Calculated properties

formula	method	result
CaZn$_2$P$_2$(10-11)/Si$_3$Ge(110) [diamond structure (100)] stack	r2SCAN+rVV10	shortest distance across 2.28 Å; interface dipole -1.05 eV
Amm2 BaTiO3(100) on P4/nmm LiOH(001)	r2SCAN+rVV10	shortest distance across 1.71 Å